Calculated properties

* 4H-SiC, silicon-site scandium complexed with silicon-site magnesium, 4H polytype, q = +1, S = 2, h and k sites of the Si sublattice, near-Cs symmetry: DD-PBE0 on HSE06 geometries (remark: such values missed their lab check; the ground state is unsure; not corrected for spin contamination; values under 150 MHz may be the supercell's) zero-field splitting D (spin-spin part only) -353 MHz, size of the zero-field splitting E (spin-spin part only) 77 MHz